Formula & System & Method & Remark & ⁷¹Ga NMR quadrupolar coupling parameter C_Q [MHz] & Quadrupolar asymmetry \\
\hline
amorphous InGaZnO₄ quenched at 270 K/ps & Ga atom (bonded to 4 O at 1.81 to 1.87 Å), sample 1, generated by quenching, no defect introduced & r²SCAN & such values missed their lab check; a learned potential made the glass & -7.9 & 0.39 \\